Calculated properties

Crystal  Symmetry  System  Functional  Result
Na2CuF4  P21/c  -  r2SCAN  max. phonon frequency 540 1/cm; maximum ωLO(Γ) 540 1/cm; phonon band centre 244 1/cm; first-moment Debye temperature 469 K; maximum phonon gap 52 1/cm; zero-point energy 45.5 meV atom⁻¹
orthorhombic BaSi₂O₂N₂  No. 60  electrons as charge carriers  r²SCAN + spin-orbit coupling  thermoelectric power at 600 K and a carrier density of 1e+18 cm⁻³ -592 μV K⁻¹; thermoelectric power at 600 K and a carrier density of 1e+19 cm⁻³ -394 μV K⁻¹; thermoelectric power at 600 K and a carrier density of 1e+20 cm⁻³ -197 μV K⁻¹; thermoelectric power at 600 K and a carrier density of 1e+21 cm⁻³ -38 μV K⁻¹
Sr2AlMoO6  I4/mmm  -  r²SCAN+U  average frequency weighted by the Sr partial VDOS 134 1/cm; average frequency weighted by the Al partial VDOS 401 1/cm; average frequency weighted by the Mo partial VDOS 276 1/cm; average frequency weighted by the O partial VDOS 418 1/cm
trigonal La₃Ga₃Al₂SnO₁₄  No. 150  valence-band holes  r²SCAN + spin-orbit coupling  max. power factor/τ (T = 300 K) 12 ×10¹⁰ W/(m K² s); max. power factor/τ (T = 600 K) 14 ×10¹⁰ W/(m K² s); max. power factor/τ (T = 900 K) 13 ×10¹⁰ W/(m K² s)